{"formula": "a free-standing (011) film of 8 cation layers cut from polar orthorhombic (Pca21) HfO2", "case": "polar axis c, with 1 H2O taken up on each face per 37 Å² cell", "xc": "PBEsol on r²SCAN+rVV10 geometries", "remark": "the same calculation in r2SCAN+rVV10 missed its lab check; includes the effect of the field from its faces' net charge; the bare film is only metastable; it may have no barrier to the lower form; only metastable", "average adsorption energy E_ads per H2O molecule, referenced to the clean slab (negative if favourable) [eV]": -1.878}
{"formula": "a free-standing (001) film of 6 cation layers cut from tetragonal (P42/nmc) Hf0.5Zr0.5O2", "case": "indexed on a 3.6 × 3.6 × 5.2 Å cell, Hf and Zr in alternate planes, with 1 NH3 taken up on each face per 26 Å² cell", "xc": "r²SCAN on r²SCAN+rVV10 geometries", "remark": "not checked against measurements; the film left that phase as it relaxed, and what it became depends on the search; the bare film is only metastable", "average adsorption energy E_ads per NH3 molecule, referenced to the clean slab (negative if favourable) [eV]": -1.488}
{"formula": "a free-standing (101) film of 8 cation layers cut from polar orthorhombic (Pca21) ZrO2", "case": "polar axis c, 1×2 cell, with 3 × (F⁻ added on the positive face and O replaced by F on the negative face) per 74 Å² cell", "xc": "r²SCAN on r²SCAN+rVV10 geometries", "remark": "not checked against measurements; includes the effect of the field from its faces' net charge; the bare film is only metastable", "formation energy per surface charge pair from the bare film and HF, with H2O as byproduct (negative values are favorable) [eV]": -3.485}